Calculated properties

RPBE predicts that a Si dangling bond (backed by two C and one O) near the interface of SiO2 on 3C-SiC(001) (0.8 Å into the 3C-SiC from interface 1, total charge 0, reaction: Si• + H2 → Si-H + H) (remark: one path at one site in one model; the reactants have a lower arrangement; the same calculation in HSE06 missed its lab check) has an energy change from the isolated neutral dangling bond and gaseous H₂ to the initial state of 1.01 eV.